First-principles data

Al₂TiY₃O₉ (P3̄m1), with the lattice vectors of La₃TiAl₂O₉ | r2SCAN | net spin moment 0.1 μB/atom
brownmillerite Fe₂Sr₂O₅ (Pbcm), ε_[010] = -0.8%, uniaxial | PBEsol | net spin moment 0.9 μB/atom
GaIrCa₂O₆ (C2/m) | r2SCAN | net spin moment 0.2 μB/atom
BaFeTeO6 (P312) | r2SCAN | net spin moment 0.2 μB/atom
NiAg2Mn2O6 (R3) | rMS-RPBEl | net spin moment 0.2 μB/atom
MnB₄ (manganese tetraboride) (Immm), ++− spin pattern | BEEF-vdW | net spin moment 0.0 μB/atom
PdCo (R3̄m) | MN15-L | net spin moment 1.1 μB/atom; vs lab value: PdCo (Fm-3m): saturation moment per atom = 1.16 μB (extrapolated to 0 K and infinite field, magnetic induction)
Ni₃SrO₄ (P4/mmm) | r2SCAN | net spin moment 0.3 μB/atom
EuCa2Sn4 (Immm) | PBEsol | net spin moment 1.0 μB/atom
HgCoC4N4Se4 (I-4), -1.6% biaxial strain in the (001) plane | LDA | net spin moment 0.2 μB/atom
Cu₃Ti₂ (Cmcm), sheared by +1.5% between the [001] and [100] axes | r2SCAN | net spin moment 0.3 μB/atom
BiFeCu (P4/nmm), ε_[001] = +0.8%, uniaxial | PBEsol | net spin moment 0.8 μB/atom